{"compound": "monoclinic Bi5SbSeTe8", "space_group": "Cm", "method": "MACE-MPA-0+D3(BJ) (machine-learned potential)", "polycrystalline shear modulus in the Voigt-Reuss-Hill approximation [GPa]": 17.92, "aggregate Young's modulus Y (VRH) [GPa]": 46.37}
{"compound": "CdI2-type hafnium(IV) selenide", "method": "PET-OMat-S+D3(BJ) (machine-learned potential)", "polycrystalline shear modulus in the Voigt-Reuss-Hill approximation [GPa]": 28.85, "aggregate Young's modulus Y (VRH) [GPa]": 69.67, "elastic modulus C11 [GPa]": 123.1, "elastic modulus C12 [GPa]": 27.23, "elastic modulus C13 [GPa]": 11.38, "elastic modulus C33 [GPa]": 49.79}
{"compound": "monoclinic Pb4HfZr3S12", "space_group": "Pm", "method": "PET-OMAD-S+D3(BJ) (machine-learned potential)", "polycrystalline shear modulus in the Voigt-Reuss-Hill approximation [GPa]": 28.56, "aggregate Young's modulus Y (VRH) [GPa]": 69.42, "highest zone-center phonon frequency of the computed cell [cm^-1]": 342.8, "energy relative to the composition-weighted average of PbZrS3 and PbHfS3 in their Pnma forms [meV per atom]": 0.035, "Poisson's ratio (Voigt–Reuss–Hill average)": 0.215, "polycrystalline longitudinal sound velocity [km s⁻¹]": 3.489}
{"compound": "cubic ordered NaBr0.25Cl0.75", "space_group": "Pm-3m", "method": "PBEsol+D3(BJ)", "polycrystalline shear modulus in the Voigt-Reuss-Hill approximation [GPa]": 16.53, "aggregate Young's modulus Y (VRH) [GPa]": 41.54, "energy relative to the composition-weighted average of NaCl and NaBr in their Fm-3m forms [meV per atom]": 10.04, "Poisson's ratio (Voigt–Reuss–Hill average)": 0.256, "polycrystalline longitudinal sound velocity [km s⁻¹]": 4.375, "transverse wave speed cT in a polycrystalline solid [km s⁻¹]": 2.505}
{"compound": "tetragonal ordered Si0.25Ge0.75", "space_group": "P-4m2", "method": "PBE", "polycrystalline shear modulus in the Voigt-Reuss-Hill approximation [GPa]": 51.17, "aggregate Young's modulus Y (VRH) [GPa]": 122.2, "mixing energy relative to Si and Ge in the Fd-3m structure [meV per atom]": 17.05, "Poisson's ratio (Voigt–Reuss–Hill average)": 0.195, "polycrystalline longitudinal sound velocity [km s⁻¹]": 5.512, "transverse wave speed cT in a polycrystalline solid [km s⁻¹]": 3.395}
{"compound": "cubic cadmium monoxide", "space_group": "Fm-3m", "method": "r2SCAN", "polycrystalline shear modulus in the Voigt-Reuss-Hill approximation [GPa]": 53.47, "aggregate Young's modulus Y (VRH) [GPa]": 143.3, "elastic modulus C11 [GPa]": 222.3, "elastic modulus C12 [GPa]": 112.8, "elastic modulus C44 [GPa]": 52.61, "Poisson's ratio (Voigt–Reuss–Hill average)": 0.340}
{"compound": "AlGa2N3", "space_group": "Cmc21", "method": "PBEsol", "polycrystalline shear modulus in the Voigt-Reuss-Hill approximation [GPa]": 110.7, "aggregate Young's modulus Y (VRH) [GPa]": 278.7, "energy relative to the composition-weighted average of AlN and GaN in their P63mc forms [meV per atom]": 2.373, "Poisson's ratio (Voigt–Reuss–Hill average)": 0.259, "empirical-model Hv [GPa]": 16.71, "polycrystalline longitudinal sound velocity [km s⁻¹]": 8.082}
{"compound": "monoclinic In2Ga3As3N2", "space_group": "C2", "method": "PET-MAD-S 1.6 (machine-learned potential)", "polycrystalline shear modulus in the Voigt-Reuss-Hill approximation [GPa]": 47.37, "aggregate Young's modulus Y (VRH) [GPa]": 120.3, "highest zone-center phonon frequency of the computed cell [cm^-1]": 550.6, "energy relative to the composition-weighted average of In2Ga3As5 and In2Ga3N5 in their C2 forms [meV per atom]": 137.9, "Poisson's ratio (Voigt–Reuss–Hill average)": 0.270, "empirical-model Hv [GPa]": 7.153}
{"compound": "tetragonal Ru2AlGe", "space_group": "P4/mmm", "method": "r2SCAN", "polycrystalline shear modulus in the Voigt-Reuss-Hill approximation [GPa]": 118.0, "aggregate Young's modulus Y (VRH) [GPa]": 303.1, "Poisson's ratio (Voigt–Reuss–Hill average)": 0.285, "polycrystalline longitudinal sound velocity [km s⁻¹]": 6.442, "transverse wave speed cT in a polycrystalline solid [km s⁻¹]": 3.535, "θD from the mean sound velocity [K]": 495.6}
{"compound": "WMoSi4", "space_group": "Cmmm", "method": "PBE", "polycrystalline shear modulus in the Voigt-Reuss-Hill approximation [GPa]": 185.3, "aggregate Young's modulus Y (VRH) [GPa]": 430.6}
{"compound": "ZnCdSn2O6", "space_group": "R3", "method": "MACE-MPA-0 (machine-learned potential)", "polycrystalline shear modulus in the Voigt-Reuss-Hill approximation [GPa]": 35.54, "aggregate Young's modulus Y (VRH) [GPa]": 97.65, "highest zone-center phonon frequency of the computed cell [cm^-1]": 585.1, "energy relative to the composition-weighted average of CdSnO3 and ZnSnO3 in their R-3 forms [meV per atom]": 7.641, "Poisson's ratio (Voigt–Reuss–Hill average)": 0.374, "polycrystalline longitudinal sound velocity [km s⁻¹]": 5.127}
{"compound": "Mg6SiSnGe", "space_group": "Imm2", "method": "PBEsol", "polycrystalline shear modulus in the Voigt-Reuss-Hill approximation [GPa]": 39.03, "aggregate Young's modulus Y (VRH) [GPa]": 93.21, "highest zone-center phonon frequency of the computed cell [cm^-1]": 298.0, "energy relative to the composition-weighted average of Mg6SiGe2 and Mg6SiSn2 in their Immm forms [meV per atom]": 6.252, "Poisson's ratio (Voigt–Reuss–Hill average)": 0.194, "polycrystalline longitudinal sound velocity [km s⁻¹]": 5.878}
{"compound": "orthorhombic Y3ScIn2N6", "space_group": "Pmmm", "method": "MACE-MPA-0 (machine-learned potential)", "polycrystalline shear modulus in the Voigt-Reuss-Hill approximation [GPa]": 103.2, "aggregate Young's modulus Y (VRH) [GPa]": 253.2, "highest zone-center phonon frequency of the computed cell [cm^-1]": 539.1, "energy relative to the composition-weighted average of Sc2InN3 and Y2InN3 in their Pmmm forms [meV per atom]": 24.81, "Poisson's ratio (Voigt–Reuss–Hill average)": 0.228, "polycrystalline longitudinal sound velocity [km s⁻¹]": 6.814}
{"compound": "monoclinic SnGeSi4O12", "space_group": "C2", "method": "MACE-MPA-0 (machine-learned potential)", "polycrystalline shear modulus in the Voigt-Reuss-Hill approximation [GPa]": 32.19, "aggregate Young's modulus Y (VRH) [GPa]": 74.54, "highest zone-center phonon frequency of the computed cell [cm^-1]": 1077, "energy relative to the composition-weighted average of GeSi2O6 and SnSi2O6 in their C2 forms [meV per atom]": 3.904, "Poisson's ratio (Voigt–Reuss–Hill average)": 0.158, "polycrystalline longitudinal sound velocity [km s⁻¹]": 4.970}
{"compound": "trigonal GaAl2PSb2", "space_group": "P3m1", "method": "PET-OMat-S+D3(BJ) (machine-learned potential)", "polycrystalline shear modulus in the Voigt-Reuss-Hill approximation [GPa]": 31.48, "aggregate Young's modulus Y (VRH) [GPa]": 80.32, "elastic modulus C11 [GPa]": 106.9, "elastic modulus C12 [GPa]": 39.31, "elastic modulus C13 [GPa]": 31.06, "elastic modulus C33 [GPa]": 121.0}
{"compound": "tetragonal Na2LiTlTe3", "space_group": "P4/mmm", "method": "MACE-MPA-0 (machine-learned potential)", "polycrystalline shear modulus in the Voigt-Reuss-Hill approximation [GPa]": 8.23, "aggregate Young's modulus Y (VRH) [GPa]": 22.14, "highest zone-center phonon frequency of the computed cell [cm^-1]": 178.0}